## Cl2HfN2Zr (C2/m, monoclinic), isolated sheet, number of layers: 1
PBE+D3(BJ) results
conduction band minimum below the vacuum level: 4.54 eV

## ClMg2P (P-6m2, hexagonal)
PBE0@PBE results
calculated Eg: 2.73 eV

## (001)-oriented rutile-type IrO2 surface, 7.9 Å thick
PBEsol results
density of states within about 0.2 eV of the Fermi energy: 0.847 states/eV per atom

## NiIrGeSi (Pmm2)
RPBE results
remark: doubtful: it includes the strain energy of another functional's geometry
mixing enthalpy with respect to Pmm2 Ni2GeSi and Pmm2 Ir2GeSi: -33.65 meV per atom

## (11-20)-oriented CuPt-type GaInP2 surface, 6.0 Å thick
HSE06@PBE results
calculated direct band gap: 1.376 eV
experiment: bulk GaInP2 (CuPt-ordered, R3m): band gap = 1.8 eV (298 K, approximate, spontaneously ordered sample)

## (110)-oriented ClINaRb surface (P4mm, tetragonal), 12.9 Å thick
SCAN results
calculated direct band gap: 4.565 eV

## C15 Mo2Zr (Fd-3m, cubic), substitutional vanadium impurity at the Mo site, 1 out of 16
r2SCAN results
density of states within about 0.4 eV of the Fermi energy: 0.596 states/eV per atom

## (0001)-oriented GeSi surface (R-3m, rhombohedral), 19.4-Å-thick slab passivated with hydrogen
LDA results
excess energy per unit surface area vs. the bulk and free H2 molecules: 0.160 J/m²

## In2SSe (C2/m, monoclinic)
PBE+D3(BJ) results
avg. interlayer spacing: 4.066 angstrom

## CdSSeZn (Pm, monoclinic)
Stillinger-Weber (force field) results
mean atomic volume: 23.7 Å^3/atom

## Ge7SiSn2 (Cm, monoclinic)
GFN1-xTB (tight binding) results
mean atomic volume: 25.4 Å^3/atom

## O2PbSn (P4/nmm, tetragonal), isolated sheet, number of layers: 1
rev-vdW-DF2 results
remark: doubtful
ionization potential: 4.52 eV